First-principles data

## fcc Cu, O_i diffusion, path: the lowest for long-range travel
RPBE results
remark: the same calculation in PBEsol missed its lab check
lowest eigenvalue of the saddle-point elastic dipole tensor relative to the orientation-averaged ground state (positive for lattice expansion): -3.7 eV
middle principal value of the elastic dipole difference between the transition state and the orientational average of the ground state, positive for expansion: 4.1 eV
largest principal value of the saddle-point elastic dipole tensor relative to the orientationally averaged ground-state dipole tensor (positive for lattice expansion): 4.1 eV

## regular Al-O bond near the interface of Al2O3 on GaN(0001), 1.6 Å into the amorphous Al2O3 from interface 1, the Ga face, (0001), of GaN against Al2O3, total charge 0, reaction: among the atoms of Al-O + HF, a step that breaks O-Al, Al-O and O-Al and forms Ga-O, O-Al, O-Al, O-Al, Al-O and Al-F
hybrid DFT (HSE06) results
remark: one path at one site in one model; not checked against measurements
energy of the initial state with respect to the neutral site plus free HF: 0.43 eV
FS energy referenced to the separated reactants, neutral site and gas-phase HF: 0.17 eV

## 4-layer stack of BN in Ab Bc Ca Ab stacking, stacking written from the bottom layer up, anion sites capitalized
r²SCAN+rVV10 results
remark: not checked against measurements
interlayer binding energy Eb per interface: 21.23 meV/Å²

## amorphous 1:1:2 indium-gallium-zinc oxide, In atom (bonded to 6 O at 2.07 to 2.33 Å), defect-free, melt-quenched sample 4
HSE06 on r²SCAN geometries results
remark: such values missed their lab check, which had only other elements; a learned potential made the glass
¹¹⁵In quadrupolar coupling constant C_Q: 208 MHz

## Cl-terminated Si(100)-(2×1), one Cl per dimer atom, etch step (*Si)2(*SiCl)Si• + IF5(g) → (*Si)2(*SiCl)SiF + IF4(g) (the dangling bond taking F from IF5), periodic surface cell, 1.18 nm² in area
HSE06-D3(BJ)//r²SCAN+rVV10 with a CCSD(T) cluster correction results
remark: not checked against measurements
reactant adsorption energy before reaction (negative means binding): -0.26 eV
energy of the separated products relative to the separated reactants: -1.63 eV

## clean W(110), reaction Mo(NtBu)2(NMe2)2 → Mo(NtBu)(NMe2)2* + NtBu* (Mo(NtBu)2(NMe2)2 = bis(tert-butylimido)bis(dimethylamido)molybdenum) at a full inhibitor layer of trimethoxy(propyl)silane (bound by Si(nPr)(OMe)3 → SiC5H13O2* + CH2O* + ½ H2; 2.0 per nm²), less one molecule per cell,, 1.48 nm² supercell, gas pressure 10 Pa
transition-state theory on rev-vdW-DF2//r²SCAN+rVV10 results
remark: not checked against measurements; a higher saddle may lie on the way; the reference layer relaxed to a lower form; with estimated vibrations
log10 of the surface reaction rate constant relative to the adsorbed state, k in s⁻¹, T = 250 °C: -4.0

## Al3Sc (L12, Cu3Au structure type), Σ5 (210)[001] symmetric tilt GB, Ru on Sc site, area per solute atom of 1.12 nm²
DFT (PBEsol) results
remark: not checked against measurements
Δ(2γ_int) per solute atom in the Rice-Wang model, solute at its most stable site on either fracture surface (negative = embrittling): -0.55 eV

## gaseous (tert-butylimido)tris(ethylmethylamido)tantalum (Ta(NtBu)(NEtMe)3), C atom (bonded to 2 H, N and C; one of 3 alike), molecule in isolation
r²SCAN+rVV10 results
d(C–H): 1.10 Å
d(C–N): 1.45 Å
interatomic distance between bonded C atoms: 1.52 Å

## dissociative ionization of gaseous GeCl2(NH3) into GeCl(NH3) + Cl⁺ + 2 e⁻ by electron impact
r²SCAN-D4//ωB97X-D3(BJ) results
remark: not checked against measurements
thermodynamic threshold energy at 0 K: 17.20 eV

## NH2/NH-terminated amorphous Si3N4 (4.3 NH2/nm², 4.3 NH/nm²), reaction N-[C6H12BO2]* + MoCl5 → N-MoCl4* + [C6H12BO2]Cl at a full inhibitor layer of pinacolborane (bound by HBpin + H* → BC6H12O2* + H2; 1.7 per nm²), less one molecule per cell,, 1.16 nm² supercell, gas pressure 10 Pa
transition-state theory on rev-vdW-DF2//r²SCAN+rVV10 results
remark: not checked against measurements; its edge-sharing tetrahedra may be unusually reactive; one patch of a glass that a learned potential made; the slab has a lower form; with estimated vibrations
log10 of the surface reaction rate constant relative to the adsorbed state, k in s⁻¹, T = 400 °C: -10.7

## Al-doped SiGe (F-43m, 2.2×10²⁰ cm⁻³, 0.926% of Si sites substituted), ordered alloy, periodic dopants in charge state q = 0, undoped lattice parameters from r2SCAN, w/o SOC
DFT (r2SCAN) results
remark: not checked against measurements
ratio of doped to pristine band group velocity at the Fermi level, with supercell folding corrected for: 0.99
band-unfolding weight on the Fermi surface: 94 %
aluminum admixture in the band at the Fermi energy: 1.0 %
band weight on replaced host atom (undoped, at FS): 0.4 %

## amorphous In-Ga-Zn oxide (In:Ga:Zn = 1:2:1), Ga atom (bonded to 5 O; 3.38 Å from the defect) at interstitial H (charge -1; as a hydroxyl; nearest metals Ga at 2.5 Å, Ga at 2.6 Å, Ga at 2.6 Å, In at 2.7 Å and Ga at 3.4 Å)
DFT (r2SCAN) results
remark: not checked against measurements; a learned potential made the glass; metals trap two of the electrons, and in HSE06 such forms are almost never as stable as charge +1; includes a lasting rearrangement of the glass; without the cell's charged background, about 0.2 eV higher per unit of positive charge; with the core hole its sign may differ
initial-state Ga 1s core-level binding energy shift relative to the Ga average in the defect-free film: 0.15 eV
initial-state Ga 1s core-level binding energy shift relative to the same atom in the defect-free structure: 0.20 eV

## C40 TaSi2 [P6422]
optB88-vdW//rev-vdW-DF2 in VASP results
ΔEf: -0.34 eV/atom
experiment: formation enthalpy = -0.41147 eV/atom (298 K)

## fluorinated m-ZrO2(-111) with 18.0 F/nm², reaction Zr* + 4 F* + H(Me2amd)(g) → Zr vacancy + ZrF3(Me2amd)(g) + HF(g) (Me2amd = N,N'-dimethylacetamidinate) at a top Zr atom (originally bonded to already come out onto the surface, 6.4 Å from its site, and has 6 F), after surface restructuring, in a cell of 1.33 nm²
ωB97M-V//r²SCAN+rVV10 results
remark: r2SCAN+rVV10 missed its lab check on which materials etch; the surface has many rebuilt forms, and lower ones may exist; the surface is metastable, as it has a lower form
energy change of the overall reaction per etched atom: 2.80 eV

## a-HfO2 (6.7 OH/nm²), reaction C3H9Si* + H2O → C3H10OSi + H* at a full inhibitor layer of methoxytrimethylsilane (bound by SiMe3(OMe) + H* → SiC3H9* + CH4O; 2.5 per nm²), 1.19 nm² of surface per supercell
r²SCAN+rVV10 results
remark: one patch of a glass that a learned potential made
Bader charge of the reacting Si atom at the transition state: 3.04 e
Bader charge of the reacting H atom at the transition state: 0.63 e

## gas-phase dissociative ionization e⁻ + SnH(vinyl) → SnH⁺ + C2H3 + 2 e⁻
B2GP-PLYP-D3(BJ)//ωB97X-D3(BJ) results
remark: not checked against measurements
thermodynamic threshold energy at 0 K: 10.03 eV